Q: What does rev-vdW-DF2 give for the reaction Mo(C6H6)2* → Mo(cyclo[CCHCHCHCHCH])(C6H6)* + H* on Si-terminated tetragonal MoSi2(112) precovered with 3.6 N(CH3)2 per nm² (supercell area of 1.65 nm²) (remark: this method missed its lab check on clean surfaces' barriers; the surface itself rearranges)?
A: The intrinsic activation energy of the surface step, from the adsorbed reactant is 1.49 eV and the TS energy vs. gas-phase reactant is 0.78 eV.

Task: estimate the r²SCAN+rVV10 result for K on the Al site in ordered AlSb0.75As0.25 (space group No. 215) (ordered phase of the alloy).
Answer: Q_Bader(K), q = +1 0.75 e, Q_Bader(K), q = -1 0.72 e and Q_Bader(K), q = -2 0.72 e

Q: What does r²SCAN-D4/SMD//B3LYP-D4 give for Si-C bond rupture in the SiF3-C2H5 model cluster by HF2⁻(aq), representing a pristine or plasma-processed low-k film (extra explicit waters: 3, etchant: 1 M, mechanism: associative) (remark: this method missed its lab check)?
A: The Gibbs free energy barrier at 25 °C (largest rise from the reactants or any preceding minimum) is 95.5 kJ mol⁻¹ and the log10(k_Eyring/s⁻¹) per bond at 25 °C with 1 mol/L etchant is -3.9.

Q: What does DD-PBE0 on HSE06 geometries give for a P–P defect pair (P_In–P_In) in InP (charge -1, spin 1/2, about C1 symmetry, nucleus: In with 4 P at 2.55 to 2.58 Å, 4.41 Å from the atom with the most spin) (remark: this charge is never the stable one)?
A: The integrated spin magnetization in the atom's Voronoi volume is 0.029 electrons.

Q: What does rev-vdW-DF2 give for the band of the rock of CH3 bonded to N (mixed with the antisymmetric N-C stretch of CH3 bonded to N; torsion of OH bonded to Si; the 2nd highest in wavenumber of 3 such; 9 modes per cell) at the reacting site after the step Hf-O-H* + Hf(NMe2)4 → Hf-O-Hf(NMe2)3* + HNMe2 (earlier: HfCl4 binds at O-H and loses Cl as HCl, then H2O replaces the grafted group's Cl with OH, releasing HCl (three times)) on (101)-oriented alpha-cristobalite SiO2 with 4.9 Q3 Si-OH surface sites per nm² (1.6 nm² surface cell) (remark: such values missed their lab check in r2SCAN+rVV10; the product may have lower forms)?
A: The intensity-weighted centroid of the harmonic frequencies is 1106 cm-1.

Q: What does r²SCAN give for interstitial hydrogen near the interfaces of a ZrO2/SiO2 bilayer dielectric on Si(001) (1.4 Å into the amorphous ZrO2 from interface 3, the second interface of SiO2 with ZrO2, bonded to 1 O at charge +1, bonded to 2 Zr at charge -1, Fermi level at the VBM of Si, against H2 molecules) (remark: one site in one model; not converged with the cell's size; not checked against measurements)?
A: The formation energy of the defect with charge q = -1 is 0.44 eV.

Task: estimate the optB88-vdW//rev-vdW-DF2 result for the loss of one I atom from adsorbed CH3CH2I to the Rh(111) surface, leaving C2H5* and I*, at a CH2CHCH2 precoverage of 3.0 per nm² (supercell area of 1.01 nm²) (remark: not checked against measurements).
Answer: surface reaction energy ΔE, each adsorbate in its own cell -1.36 eV

Q: What does r²SCAN give for a Zn atom (bonded to 4 O; 2.73 Å from the defect) at an O vacancy holding one H (charge -1; as H on metal; the missing O was bonded to 4 Zn; nearest metals Zn at 1.8 Å, Zn at 1.8 Å, Zn at 2.0 Å, Zn at 2.2 Å and Ga at 3.1 Å) in amorphous ternary oxide containing gallium and zinc in a mole ratio of 1 to 2 (remark: such values missed their lab check; a learned potential made the glass; it may ionize in a larger cell; metals trap two of the electrons, and in HSE06 such forms are almost never as stable as charge +1)?
A: The electric quadrupole interaction constant C_Q(⁶⁷Zn) is 15.4 MHz and the ηQ is 0.41.

Q: What does ωB97X-D3(BJ) give for gaseous Pt(CH3)(OOH)(cod) (cod: 1,5-cyclooctadiene)?
A: The dipole moment is 4.38 D.

Q: What does rev-vdW-DF2 give for Ru(acac)3 adsorbed on Ru(10-15) precovered with 1.2 acac per nm² (1.69 nm² cell, acac: acetylacetonate)?
A: The shortest bond between an Ru atom of the adsorbate and an Ru atom of the surface is 2.60 Å, the shortest interfacial O–Ru bond, adsorbate O to surface Ru is 1.98 Å, the shortest interfacial C–Ru bond, adsorbate C to surface Ru is 2.20 Å, the d_max(C-C) within the adsorbate is 1.52 Å, the longest intra-adsorbate Ru-O bond length is 2.12 Å and the longest intra-adsorbate C-O bond length is 1.39 Å.

Q: What does optB88-vdW on rev-vdW-DF2 geometries give for an ordered monolayer of the carboxylic acid C9H18O2 (R-COOH → RCOO* + ½ H2, R = octyl) on bare CoSi2(111), ending in a Si-Co-Si trilayer (5.47 molecules per nm², 2 per cell) (remark: this kind of calculation missed its lab check; such changes were mostly too negative; noisy by about 0.05 eV; includes a rearrangement of the surface)?
A: The work-function modification Δϕ due to the coating is -3.01 eV.

Task: estimate the DD-RSH-CAM result for Au on the Al site in ordered AlSb0.5As0.5 (space group No. 115) (ordered phase of the alloy) (remark: spin-orbit coupling matters here, and is left out; may be too deep; less sure for a partly filled d or f shell; a charge may not be stable).
Answer: E(−1/−2) - E_VBM 1.14 eV and E_CBM - E(−1/−2) 0.29 eV

Q: What does r²SCAN on r²SCAN+rVV10 geometries give for a surface Ti atom (bonded to 5 O, and to S of the adsorbate; 0.7 Å below the adsorbate-free surface's top heavy atom) beside intact adsorbed H2S on pristine (101) facet of anatase TiO2 (0.86 nm⁻² coverage)?
A: The Bader effective charge of titanium in the ground state is 2.27 e and the Q_Bader of Ti (final state, incl. core-hole charge) is 2.06 e.

Task: estimate the optB88-vdW//rev-vdW-DF2 result for the reaction AlH(CH3)2Cl* + NiCl* → AlH(CH3)Cl* + Ni(CH3)Cl* on Al-terminated Ni2Al3(10-11) (remark: the same calculation in rev-vdW-DF2 missed its lab check).
Answer: reaction barrier referenced to the separately adsorbed reactants 0.90 eV

Q: What does r²SCAN+rVV10//rev-vdW-DF2 give for the reaction Ni(CH2CHCH2)2* → Ni(CH2CHCH2)(CH2CHCH)* + H* on Ni/Si-terminated NiSi(111) precovered with 5.2 I per nm² (1.16 nm² cell) (remark: the same calculation in rev-vdW-DF2 missed its lab check on clean surfaces' barriers; the layer rearranges into a higher form than its reference, and a lower one may exist)?
A: The intrinsic activation energy of the surface step, from the adsorbed reactant is 1.09 eV, the TS energy vs. gas-phase reactant is -0.04 eV and the ETS(covered) − ETS(clean), both relative to the gas phase is 2.28 eV.

Task: estimate the r²SCAN molecular dynamics result for the S knock-on in WS2 (2H stacking, CN = 3 (W), N = 150 atoms, T = 0 K, lattice from r2SCAN+rVV10, recoil tilted ~3° from [10-10], 65° from the vector to a bonded atom, impact parameter b = 1.4 Å for the W 3.7 Å downrange, E_PKA = 24.8 eV, single run) (remark: may be off, as a trajectory didn't conserve energy well).
Answer: recoil atom displacement after 3.7 fs 0.45 Å, recoil atom displacement after 5.6 fs 0.67 Å, recoil atom displacement after 8.55 fs 1.01 Å, recoil atom displacement after 11.68 fs 1.34 Å, recoil atom displacement after 17.4 fs 1.89 Å and recoil atom displacement after 27.4 fs 2.65 Å